{"compound": "tetragonal Sb2O2Se", "space_group": "I4/mmm", "method": "DFT (r2SCAN)", "formation energy [eV/atom]": -0.93}
{"compound": "rhombohedral BiSrBaAsO6", "space_group": "R3", "method": "DFT (PBEsol)", "formation energy [eV/atom]": -2.02}
{"compound": "LaCuS2", "space_group": "Pmma", "method": "DFT (PBEsol)", "formation energy [eV/atom]": -1.33}
{"compound": "PdAuSn2", "space_group": "P-3m1", "method": "DFT (LDA)", "formation energy [eV/atom]": -0.42}
{"compound": "monoclinic Cu4Ag2AsPS8", "space_group": "Pm", "method": "hybrid DFT (HSE06)", "formation energy [eV/atom]": -0.32}
{"compound": "rhombohedral Al2In3PSb4", "space_group": "R3m", "method": "DFT (r2SCAN)", "formation energy [eV/atom]": -0.26}
{"compound": "tetragonal aluminum monoxide", "space_group": "I4/mmm", "method": "RPA@r2SCAN", "formation energy [eV/atom]": -2.65}
{"compound": "cubic RhLiO2", "space_group": "Fd-3m", "method": "DFT (r2SCAN)", "formation energy [eV/atom]": -1.47}
{"compound": "orthorhombic SnPdMgSrGe", "space_group": "C2221", "method": "DFT (PBEsol)", "formation energy [eV/atom]": -0.60}
{"compound": "La2In2Si3Ge", "space_group": "P3m1", "method": "MACE-MPA-0 (machine-learned potential)", "formation energy [eV/atom]": -0.41}
{"compound": "monoclinic Sc4PAsBiSb", "space_group": "P2/m", "method": "DFT (PBEsol)", "formation energy [eV/atom]": -1.15}
{"compound": "tetragonal Pd2ZrIn", "space_group": "P4/mmm", "method": "SevenNet-l3i5 (machine-learned potential)", "formation energy [eV/atom]": -0.60}
{"compound": "Al3Rh3NiPd2Zn3", "space_group": "Imm2", "method": "MACE-MPA-0 (machine-learned potential)", "formation energy [eV/atom]": -0.72}
{"compound": "hexagonal LiRbSe", "space_group": "P-6m2", "method": "DFT (r2SCAN)", "formation energy [eV/atom]": -1.34}
{"compound": "tetragonal Al3Ru", "space_group": "P42/mnm", "method": "r2SCAN+D3(BJ)-ATM", "formation energy [eV/atom]": -0.50}
{"compound": "hexagonal AlNaAsH", "space_group": "P63mc", "method": "hybrid DFT (HSE06)", "formation energy [eV/atom]": -0.51}
{"compound": "cubic IrNaK2F6", "space_group": "Fm-3m", "method": "DFT (r2SCAN)", "formation energy [eV/atom]": -2.54}
{"compound": "tetragonal Hg2Mg3O5", "space_group": "I4/mmm", "method": "DFT (r2SCAN)", "formation energy [eV/atom]": -1.78}
{"compound": "HfRe", "space_group": "Pm-3m", "method": "r2SCAN+SOC", "formation energy [eV/atom]": -0.33}
{"compound": "orthorhombic Cu3Nb2", "space_group": "Immm", "method": "DFT (LDA)", "remark": "doubtful: it includes the strain energy of another functional's geometry", "formation energy [eV/atom]": 0.12}
{"compound": "Cs2LiIrBr6", "space_group": "P-3m1", "method": "hybrid DFT (HSE06)", "remark": "doubtful: it includes the strain energy of another functional's geometry", "formation energy [eV/atom]": -1.40}
{"compound": "tetragonal Cu2BaSb2", "space_group": "P4/nmm", "method": "OFR2", "formation energy [eV/atom]": -0.53}
{"compound": "monoclinic InTlCs2Br4", "space_group": "P2/m", "method": "DFT (r2SCAN)", "formation energy [eV/atom]": -1.51}
{"compound": "tetragonal ZnAu3Sc2Mg2", "space_group": "P-4m2", "method": "SG4", "formation energy [eV/atom]": -0.63}